Computed values

Mg$_{0.7}$Sc$_{0.3}$O$_{1.15}$ on top of 4H-SiC by dielectric-dependent PBE0 (remark: a learned potential made the glass) => theoretical insulator band gap 5.807 eV
TaRuSb(110)/AlNbO$_{4}$(110) by r²SCAN+rVV10 with HSE06 band edges => valence band offset of TaRuSb with respect to AlNbO$_{4}$ 3.58 eV, conduction band offset of TaRuSb with respect to AlNbO$_{4}$ -0.29 eV
Cu$_{6}$Sn$_{5}$(001)/Y$_{2}$BiO$_{2}$(001) interface by r²SCAN+rVV10 => interface separation energy 2.18 J/m^2, shortest interatomic distance across the interface 2.81 angstrom, contact potential 0.43 eV
CaGa$_{2}$As$_{2}$(11$\bar{2}$0)/BaSiF$_{6}$(11$\bar{2}$0) by r²SCAN+rVV10 with HSE06 band edges => valence band offset of CaGa$_{2}$As$_{2}$ with respect to BaSiF$_{6}$ 7.72 eV, conduction band offset of CaGa$_{2}$As$_{2}$ with respect to BaSiF$_{6}$ -2.19 eV